Calculated properties

LaYCu2 (Fm-3m), (110) surface, 5.0 Å film | PET-OMat-S (machine-learned potential) | surface energy 0.68 J/m^2
lithium oxide (P4$_{2}$/mnm), (001) face, 4.6 Å thick layer | rigid-ion Morse (force field) | surface energy 1.05 J/m^2
NaGeSb (P63mc), (10-10) surface, 3.5 Å film | DFT-LDA (remark: doubtful: it includes the strain energy of another functional's geometry) | surface energy 0.53 J/m^2
Zn3SSeTe (Imm2, #44), (100)-oriented surface, film thickness 6.1 Å | DFT-LDA (remark: doubtful: it includes the strain energy of another functional's geometry) | surface energy 0.59 J/m^2
intermetallic Ta$_{2}$RuFe$_{3}$ (P6$_{3}$/mmc), (10$\bar{1}$0) face, 8.2 Å thick layer | DFT (r2SCAN) | surface energy 2.67 J/m^2
ZrRhAs (F-43m), (110) surface, 4.3 Å film | r²SCAN+rVV10 (remark: doubtful: it includes the strain energy of another functional's geometry) | surface energy 1.93 J/m^2
lutetium platinum phosphide (LuPtP) (P$\bar{6}$m2), (11$\bar{2}$0) face, 6.1 Å thick layer | DFT (PBEsol) | surface energy 1.62 J/m^2
intermetallic Ta$_{3}$NbV (C2/m), (010) face, 9.1 Å thick layer | hybrid DFT (HSE06) (remark: doubtful: it includes the strain energy of another functional's geometry) | surface energy 2.46 J/m^2
Zr4CN3 (P4/mmm), (110) surface, 9.2 Å film | DFT (PBEsol) | surface energy 1.64 J/m^2
intermetallic MgTiAuAg (F$\bar{4}$3m), (110) face, 11.4 Å thick layer | EAM (force field) | surface energy 0.89 J/m^2
AgAlO2 (Pna21), (100) surface, 13.4 Å film | hybrid DFT (HSE06) | surface energy 1.13 J/m^2
W5RuPt4 (P4/mmm), (101) surface, 10.8 Å film | vdW-DF3-opt1 (remark: doubtful: it includes the strain energy of another functional's geometry) | surface energy 3.17 J/m^2
fluorite neptunium dioxide, (110) face, 3.8 Å thick layer | PBEsol+U (remark: doubtful: it includes the strain energy of another functional's geometry) | surface energy 1.17 J/m^2
ZnTe (F-43m), (110) surface, 4.3 Å film | DFT-LDA | surface energy 0.36 J/m^2 [expt.: surface energy 0.56 J/m² ((110) face, fracture energy, fracture experiments)]
strontium tin arsenide (SrSn$_{2}$As$_{2}$) (R$\bar{3}$m), (11$\bar{2}$0) face, 4.2 Å thick layer | hybrid DFT (HSE06) (remark: doubtful: it includes the strain energy of another functional's geometry) | surface energy 0.51 J/m^2
ZrNbMn4 (P-3m1), (10-10) surface, 8.3 Å film | r²SCAN+rVV10 (remark: doubtful: it includes the strain energy of another functional's geometry) | surface energy 2.44 J/m^2
In2SeS (Pmn21), (110) surface, 7.6 Å film | optB86b-vdW (remark: doubtful: it includes the strain energy of another functional's geometry) | surface energy 0.58 J/m^2
scandium silicide (Sc$_{3}$Si) (Pnma), (100) face, 10.7 Å thick layer | DFT (PBEsol) | surface energy 1.65 J/m^2
TlSe-type thallium monosulfide, (101) face, 5.1 Å thick layer | SCAN (remark: doubtful: it includes the strain energy of another functional's geometry) | surface energy 0.24 J/m^2
CuAsSe (Pnma), (100) face, 5.8 Å thick layer | DFT (PBEsol) | surface energy 0.40 J/m^2
NaLiZnSe2 (C2/m, #12), (010)-oriented surface, film thickness 8.1 Å | r²SCAN+rVV10+SOC (remark: doubtful: it includes the strain energy of another functional's geometry) | surface energy 0.58 J/m^2
YCo$_{2}$BGe (I4mm), (100) face, 7.4 Å thick layer | r²SCAN+rVV10 | surface energy 2.39 J/m^2
intermetallic BaAuSn$_{3}$ (I4mm), (100) face, 10.0 Å thick layer | DFT (PBEsol) | surface energy 0.54 J/m^2
LaNiCu2 (P-1), (001) surface, 6.0 Å film | MACE-MPA-0 (machine-learned potential) | surface energy 0.82 J/m^2